compound, symmetry, method, remark, result
silver palladium tin antimonide (Ag₂Pd₂SnSb), "P4mm, #99", r2SCAN meta-GGA, without LO-TO splitting, highest Γ-point phonon frequency 161 cm^-1
silver aluminum gallium selenide (Ag₃Al₂GaSe₆), "P31m, #157", GGA-PBEsol, -, average volume per atom 21.0 Å^3/atom
gallium phosphide (GaP₂), "Pa3̄, #205", r2SCAN meta-GGA, -, ρ(300 K) 22.0 μΩ cm
Ba2Bi2O2S3, C2/m, MACE-MPA-0 (machine-learned potential), -, formation energy per atom -1.57 eV atom⁻¹